Calculated properties

According to r2SCAN, monoclinic Bi6Se4S2Te3 (space group Cm) has a calculated bandgap energy of 1.30 eV.